{"compound": "P63/mmc Ti2AlC(0001) on I4/mcm Ta2Si(101)", "method": "r²SCAN+rVV10", "work of separation W_sep [J/m²]": 4.09, "smallest cross-interface atomic separation [Å]": 2.50, "Φ(Ti2AlC) − Φ(Ta2Si) [eV]": 0.75}
{"compound": "VNi2Ga/aluminum nitride (10-10) interface", "method": "r2SCAN", "energy per unit interface area [J/m²]": 2.13}
{"compound": "Ag(111) on Zr-ended SrZrO3(010) (orthorhombic perovskite structure)", "method": "r²SCAN+rVV10 with HSE06 band edges", "electron barrier height [eV]": 2.03}
{"compound": "cubic RuGe(100) covered by fcc lead(100)", "method": "r²SCAN+rVV10", "smallest cross-interface atomic separation [Å]": 2.74, "interface dipole (ID) [eV]": -0.94}
{"compound": "a-Sc0.9Al0.1O1.5–4H-SiC interface", "method": "r²SCAN with hybrid band edges", "remark": "a learned potential made the glass; this method failed a lab check: barrier for electrons", "conduction-edge offset (Sc0.9Al0.1O1.5 relative to 4H-SiC) [eV]": 0.551}
{"compound": "zircon-type calcium chromate (101) covered by pyrite-type palladium diarsenide (110)", "method": "r²SCAN+rVV10", "smallest cross-interface atomic separation [Å]": 2.34, "interface dipole (ID) [eV]": 1.05}
{"compound": "trigonal lanthanum oxide (01-11) covered by orthorhombic Ir3Si4(100)", "method": "r²SCAN+rVV10", "remark": "this method failed a lab check: work of separation", "work of separation W_sep [J/m²]": 1.80}
{"compound": "Pnma Sb2S3(100) on P63mc GaN(11-20)", "method": "r²SCAN+rVV10 with HSE06 band edges", "VBM of Sb2S3 relative to GaN [eV]": 1.11, "CBM of Sb2S3 relative to GaN [eV]": -0.31}
{"compound": "palladium(001)/rock salt-type sodium chloride (001) stack", "method": "r²SCAN+rVV10", "interfacial distance [Å]": 2.64}
{"compound": "a-Sr0.7Ti0.3O1.3–silicon interface", "method": "dielectric-dependent PBE0", "remark": "a learned potential made the glass; this method failed its lab check", "calculated Eg (insulator) [eV]": 5.453}
{"compound": "Y3Si5/indium arsenide (100) interface", "method": "r2SCAN", "energy per unit interface area [J/m²]": 0.52}
{"compound": "chalcopyrite magnesium germanium arsenide (001) covered by D022 NbGa3(001)", "method": "r²SCAN+rVV10", "remark": "this method failed a lab check: work of separation", "work of separation W_sep [J/m²]": 1.86}
{"compound": "cubic rubidium fluoride (100) covered by cubic gallium arsenide (100)", "method": "r²SCAN+rVV10", "work of separation W_sep [J/m²]": 0.54, "smallest cross-interface atomic separation [Å]": 2.05, "interface dipole (ID) [eV]": 2.64}
{"compound": "phosphorus occupying the germanium site at the interface of GaAs grown on (110)-oriented germanium", "system": "1.46 x 10^14 cm^-2", "method": "HSE06", "energy on the substitutional site in the interior of Ge relative to the main interface site [eV]": 0.13, "solute energy relative to the main interface site (Ge site, second atomic layer on the Ge side) [eV]": 0.14, "relative energy when substituting for Ge in the first Ge atomic layer (main interface site = 0) [eV]": 0.00}
{"compound": "hexagonal molybdenum diselenide (0001) covered by B2 PrMg(100)", "method": "r²SCAN+rVV10", "remark": "this method failed a lab check: work of separation", "work of separation W_sep [J/m²]": 1.32}
{"compound": "crystalline W3ZrC4/a-Al2O3 interface, with 7 O/nm² at the interface", "method": "r2SCAN", "remark": "a learned potential made the glass; this method failed its lab check", "eWF [eV]": 4.434}
{"compound": "tetragonal silver indium selenide (101) covered by monoclinic Pd5B2(100)", "method": "r²SCAN+rVV10", "remark": "this method failed a lab check: work of separation", "work of separation W_sep [J/m²]": 1.63}
{"compound": "β-TeO3(0001) covered by cubic BaMoO3(111)", "method": "r²SCAN+rVV10", "remark": "this method failed a lab check: work of separation", "work of separation W_sep [J/m²]": 5.55}
{"compound": "hexagonal tungsten mononitride (0001) covered by cubic zirconia(111) (distorted by relaxation)", "method": "r²SCAN+rVV10", "remark": "this method missed its lab check", "total (electronic + ionic) dielectric constant of the film's bulk phase along the interface normal": 37.8, "bulk ε∞ of the film material along the surface normal": 5.33}
{"compound": "Imma Zn2SnO4(101) [spinel (111)] on R-3m MgCN2(01-12)", "method": "r²SCAN+rVV10 with HSE06 band edges", "VBM of Zn2SnO4 relative to MgCN2 [eV]": -1.03, "CBM of Zn2SnO4 relative to MgCN2 [eV]": -3.24}
{"compound": "zinc-blende aluminum antimonide (110) covered by tetragonal Ba2ZrO4(001)", "method": "r²SCAN+rVV10", "work of separation W_sep [J/m²]": 0.77, "smallest cross-interface atomic separation [Å]": 1.77, "interface dipole (ID) [eV]": -3.20}
{"compound": "InAs1−xPx (x = 0.6875)–AlxGa1−xSb (x = 0.5) heterointerface on a (001) AlAs0.125Sb0.875 substrate", "method": "HSE06 + SOC", "CBM of Al0.5Ga0.5Sb relative to InAs0.3125P0.6875 [eV]": 0.970, "VBM of InAs0.3125P0.6875 relative to Al0.5Ga0.5Sb [eV]": -0.528, "calculated bandgap of InAs0.3125P0.6875 [eV]": 0.739, "calculated bandgap of Al0.5Ga0.5Sb [eV]": 1.182}
{"compound": "palladium(111)/hafnium oxide (100) (polar orthorhombic hafnia type) stack", "method": "r²SCAN+rVV10 with HSE06 band edges", "electron barrier height [eV]": 2.44}
{"compound": "cubic hafnium nitride (100) covered by cubic scandium trialuminide (100)", "method": "r²SCAN+rVV10", "work of separation W_sep [J/m²]": 1.95, "smallest cross-interface atomic separation [Å]": 2.52, "Φ(ScAl3) − Φ(HfN) [eV]": 2.24}
{"compound": "tetragonal Si3Ge(112) [diamond structure (110)] deposited on cubic NbRuSb(110)", "method": "r²SCAN+rVV10 with HSE06 band edges", "VBM of Si3Ge relative to NbRuSb [eV]": 0.55, "CBM of Si3Ge relative to NbRuSb [eV]": 0.38}
{"compound": "palladium(111)/single-layer gallium(II) sulfide", "method": "r²SCAN+rVV10", "unrelaxed work of adhesion [J/m²]": 1.140, "interlayer distance [Å]": 2.22, "WF of the contact [eV]": 5.358, "vacuum level with the sheet relative to that without it [eV]": -0.677}
{"compound": "Ni(111) on NbB(111) (CrB structure)", "method": "r²SCAN+rVV10", "remark": "this method failed its lab check", "work of separation W_sep [J/m²]": 4.67, "work of adhesion (capped at twice the metal surface energy) [J/m²]": 4.67, "θc [°]": 27}
{"compound": "zinc-blende aluminum antimonide (110) covered by tetragonal copper dialuminide (211)", "method": "r²SCAN+rVV10", "smallest cross-interface atomic separation [Å]": 2.37, "interface dipole (ID) [eV]": -0.18}
{"compound": "P63mc ZnO(10-10) on P3221 SiO2(10-10)", "method": "r²SCAN+rVV10", "smallest cross-interface atomic separation [Å]": 1.67}
{"compound": "largely disordered Zn3La on amorphous ZrO2", "method": "r²SCAN with HSE06 band edges", "remark": "a learned potential made the glass; doubtful", "hole barrier height [eV]": 4.377}
{"compound": "crystalline AlTa on amorphous Al2O3", "method": "r2SCAN", "remark": "a learned potential made the glass; this method failed its lab check", "eWF [eV]": 3.782}
{"compound": "epitaxial lanthanum oxide–silicon(111) interface", "method": "r²SCAN with HSE06 band edges", "remark": "this method failed its lab check", "valence-edge offset (hole barrier) [eV]": 1.81, "IPE threshold [eV]": 3.54}